Simulation summary

## Ti₂ZnCl₄ (space group C2/m), at p = 2 GPa
r2SCAN+rVV10 results
unit-cell parameter a: 16.48 Å
b-axis length: 3.151 Å
lattice parameter c: 5.778 Å
crystallographic density Dx: 3.353 g cm⁻³
mean NN distance: 2.543 Å
mean bond length between the Zn site and its 10 nearest neighbours: 3.411 Å

## NbSnS₂Se₂ (space group P3̄m1), (0001) biaxial strain, ε = +1.2%
HSE06+D3(BJ) results
remark: without LO-TO splitting
highest optical phonon frequency at Γ: 375 cm⁻¹

## orthorhombic BeSiN₂ (space group Pna2₁)
DFT-PBEsol results
static dielectric constant κ: 8.7

## W₂Co₃Al (space group Cmmm), (001) biaxial strain, ε = -2.4%
PET-OMat-S (machine-learned potential) results
lowest optical phonon frequency at Γ (imaginary shown as negative): 55.42 cm⁻¹

## SeTe₂ (space group P1)
HSE06+D3 results
unit-cell parameter a: 4.521 Å
b-axis length: 7.101 Å
lattice parameter c: 7.114 Å
crystallographic density Dx: 5.684 g cm⁻³
mean NN distance: 2.617 Å
shortest Se nearest-neighbour distance: 2.579 Å

## Cr3N (space group P-6m2), on the lattice of Co3N
DFT-r2SCAN results
calculated band-gap energy: 0.00 eV

## BaAg₂ (space group P6/mmm)
DFT-PBEsol results
formation energy from the elements: -0.24 eV per atom

## Ti₃NbAl₂N₂ (space group P3m1)
WC results
remark: doubtful: it includes the strain energy of another functional's geometry
formation energy from the elements: -1.29 eV per atom

## Sc2N (space group R-3m)
DFT (LDA) results
remark: doubtful: it includes the strain energy of another functional's geometry
formation energy from the elements: -1.53 eV per atom

## Ti₃O (space group R3̄c)
DFT-r2SCAN results
unit-cell parameter a: 5.132 Å
lattice parameter c: 14.30 Å
crystallographic density Dx: 4.877 g cm⁻³
mean NN distance: 2.065 Å

## CdPbAs₂ (space group I4̄2d)
DFT-PBEsol results
bulk modulus K: 49 GPa

## MgLa₂HfO₆ (space group R3)
MACE-MPA-0 (machine-learned potential) results
C44: 65.92 GPa
ν_VRH: 0.245
speed of sound (longitudinal, polycrystalline): 5.150 km s⁻¹
isotropic aggregate VS: 2.994 km s⁻¹
elastic Debye temperature θD: 416.2 K